DFT results

* ordered ScIn₀.₅Ga₀.₅O₃ in R3, -0.75% uniaxial strain parallel to [112̄0]: r2SCAN mean strain normal to the load axis 0.256 %
* cadmium tin arsenide (CdSnAs₂) in Ama2, +1.5% equibiaxial strain in (001): PBEsol N(E) within ~0.4 eV of EF 0.145 states/eV per atom, E_strain 2.122 meV/atom, average in-plane normal stress (+ tensile, − compressive) 0.824 GPa
* Mo2Ni in I4/mcm, +0.8% biaxial strain in the (001) plane: EAM (force field) volume per atom 14.3 A^3/atom
* LiH₃NBr in P2₁: r2SCAN calculated bandgap energy 5.08 eV
* CrNi7 in P4/mmm: PET-OMat-S (machine-learned potential) volume per atom 10.8 A^3/atom
* Al₆PAs₅ in R3: PBEsol hole effective mass mh* harmonically averaged over directions 0.314 m0, median optical transition energy 4.276 eV
* Ta₂TiMoSi₄ in Pmm2, +0.5% uniaxial strain parallel to [010]: HSE06 calculated bandgap energy 0.00 eV
* BaNiCu2 in R3m, +2% biaxial strain in the (0001) plane: LDA N(E) within ~0.2 eV of EF 0.568 states/eV per atom, Fermi velocity averaged over the Fermi surface 4.915 10⁵ m/s